Calculated properties

Within r2SCAN ΔSCF on r2SCAN+rVV10 geometries, a surface Ti atom (bonded to 8 Si, and to Br of the adsorbate; 0.1 Å above the adsorbate-free surface's top heavy atom; one of 2 alike) beside intact adsorbed TiBr4 on clean (001)-oriented C54 TiSi2 surface (at a coverage of 0.64/nm²) (remark: its lab check passed, but had no case like this; the thin slab distorts; the surface is metastable, as it has a lower form; partly dissociated, with a bond stretched by over 18%; its calibration, in a metal, may not carry over) is found to have a Ti 2p3/2 BE (vs. EF, one-point calibration to experiment) of 454.07 eV.